Computed values

According to r²SCAN+rVV10, BaPb$_2$O$_2$Te (space group P2$_1$/m, monoclinic) has a quadrupole coupling size (O) of 3.74 MHz, a highest NQR line (O) of 1.04 MHz, a field gradient Vzz (Te) of -16.6 ×10²¹ V/m² and a field gradient's asymmetry (Te) of 0.28.